DFT results

* orthorhombic Fe3Al2 in Fdd2: r²SCAN electric field gradient Vzz at Al 0.84 ×10²¹ V/m², EFG asymmetry parameter η at the Al site 0.51, magnitude of e²qQ/h at the Al site 2.99 MHz, maximum aluminum nuclear quadrupole resonance (NQR) frequency 0.858 MHz
* trigonal Ba3ZnRuIrO9 in P-3m1: r²SCAN electron effective mass mn* (density of states) 6.9 m_e, effective density of states in the conduction band at 300 K 4.5e+20 cm^-3, energy separation to the next conduction band of the same spin 0.00 eV, effective mass of a hole (m*h) 6.7 m_e, DOS effective mass m*_DOS (holes) 5.5 m_e, effective valence band density of states (300 K) 3.2e+20 cm^-3
* Tl2GaCrF6 in Pmmn: r2SCAN+U mean Bader basin volume V_Bader of Tl 29.8 Å3, mean Bader basin volume V_Bader of Ga 20.6 Å3, mean Bader basin volume V_Bader of Cr 7.5 Å3, mean Bader basin volume V_Bader of F 14.0 Å3
* orthorhombic Y4AsTe3 in Cmmm: r2SCAN+rVV10 stiffness coefficient c44 24.1 GPa, stiffness coefficient c55 74.8 GPa, stiffness coefficient c66 24.1 GPa